* β-phase Si₃N₄ (0001) surface with areal densities of 6.0 NH₂/nm² and 6.0 NH/nm², band of the scissor of NH2 bonded to Si (3 modes per cell) at the reacting site before the step N-H* + Si(nPr)(OMe)3 → N-Si(nPr)(OMe)2* + MeOH, 1.5 nm² cell: r2SCAN+rVV10 (remark: not checked against measurements) surface-normal component of the infrared intensity per cell 94 km/mol
* α-cristobalite SiO2(101) with 4.9 single silanols per nm², band of the Si-O stretch of OH bonded to Mo and Si (one mode per cell) at the reacting site after the step O-MoOCl3* + H → O-MoOCl2* + HCl (earlier: MoOCl4 binds at O-H and loses Cl as HCl), 1.6 nm² cell: rev-vdW-DF2 (remark: not checked against measurements; the product may have lower forms; less sure, as it couples to atoms that were held) surface-normal component of the infrared intensity per cell 25 km/mol
* Ge(100)-(2×1), with one H on each dimer atom, band of the Ge-H stretch of GeH bonded to three Ge (one mode per cell) at the reacting site before the step Ge-H* + Hf(NEtMe)4 → Ge-NEtMe* + HfH(NEtMe)3, 1.3 nm² cell: PBEsol (remark: not checked against measurements) surface-normal component of the infrared intensity per cell 22 km/mol
* amorphous Al₂O₃ slab bearing 7.2 OH per square nanometer of surface, band of the Al-O stretch of OH bonded to Al and Hf (one mode per cell) at the reacting site after the step O-H* + HfCl4 → O-HfCl3* + HCl, 1.1 nm² cell: PBEsol (remark: not checked against measurements; one small patch, and a learned potential made the glass; other bonds also changed, which the equation doesn't show; the product may have lower forms; rough, from few k-points) I_IR per cell (in-plane, x + y) 210 km/mol
* bare (110)-oriented Mo, band of the antisymmetric deformation of CH3 bonded to Mo and Si (the higher in wavenumber of 2 such; 2 modes per cell) at the reacting site before the step F* + SiMe3* → SiMe3F (earlier: SiMe3F dissociates at its bond to F), 1.1 nm² cell: PBEsol (remark: not checked against measurements) surface-normal component of the infrared intensity per cell 0.1 km/mol
* OH-terminated monoclinic ZrO₂(1̄11) (4.5 bridging OH nm⁻²), band of the Zr-O stretch of O bonded to Mo and three Zr (mixed with the Mo-O stretch of O bonded to Mo and three Zr; Zr-O stretch of O bonded to Mo and Zr; one mode per cell) at the reacting site after the step O-H* + MoO2Cl2 → O-MoO2Cl* + HCl, 1.3 nm² cell: rev-vdW-DF2 (remark: not checked against measurements; the product may have lower forms; less sure, as it couples to atoms that were held) surface-normal component of the infrared intensity per cell 1.5 km/mol
* (1̄11) facet of monoclinic HfO₂ hydroxylated to 2.3 terminal and 2.3 bridging OH sites per nm², band of the bend of OH bonded to two Hf (the 4th highest in wavenumber of 4 such; one mode per cell) at the reacting site before the step O-H* + O-MoO2Cl* → (O)2MoO2* + HCl (earlier: MoO2Cl2 binds at O-H and loses Cl as HCl), 1.3 nm² cell: PBEsol (remark: not checked against measurements; other bonds also changed, which the equation doesn't show; less sure, as it couples to atoms that were held) surface-normal component of the infrared intensity per cell 13 km/mol
* hydroxylated hexagonal La2O3(0001), with 10.0 OH per nm², band of the O-H stretch of OH bonded to three La (the lower in wavenumber of 2 such; one mode per cell) at the reacting site before the step O-H* + MoO2Cl2 → O-MoO2Cl* + HCl, 1.2 nm² cell: r2SCAN+rVV10 (remark: not checked against measurements; one of several forms of this termination) surface-normal component of the infrared intensity per cell 5.4 km/mol
* OH–Si(111) with one OH on every atop site, band of the Si-O stretch of OH bonded to Si (one mode per cell), 1.2 nm² cell: r2SCAN+rVV10 (remark: not checked against measurements; an idealized termination) surface-normal component of the infrared intensity per cell 350 km/mol
* amorphous InGaZnO4 with 6.9 OH per nm², band of the wag of SiH2 bonded to N and O (mixed with the scissor of SiH2 bonded to N and O; one mode per cell) at the reacting site before the step O-H* + O-SiH2(NEt2)* → (O)2SiH2* + HNEt2 (earlier: SiH2(NEt2)2 binds at O-H and loses NEt2 as HNEt2), 1.2 nm² cell: rev-vdW-DF2 (remark: not checked against measurements; one small patch, and a learned potential made the glass) surface-normal component of the infrared intensity per cell 0.3 km/mol
* bare (110)-oriented W, band of the C-C stretch of CH3 bonded to C (mixed with the rock of CH3 bonded to C; skeletal bend at S bonded to C and three W; one mode per cell) at the reacting site after the step EtSH → SEt* + H* (EtSH dissociates at a bond to H), 1.1 nm² cell: rev-vdW-DF2 (remark: not checked against measurements; the product may have lower forms) surface-normal component of the infrared intensity per cell 0.8 km/mol
* bare (111)-oriented Al, band of the twist of CH2 bonded to C and Ru (mixed with the rock of CH2 bonded to C and Ru; the higher in wavenumber of 2 such; one mode per cell) at the reacting site after the step Ru(dmbd)(CO)3 → Ru(dmbd)(CO)2* + CO* (dmbd = 2,3-dimethylbutadiene), 1.1 nm² cell: rev-vdW-DF2 (remark: not checked against measurements; the product may have lower forms) surface-normal component of the infrared intensity per cell 0.0 km/mol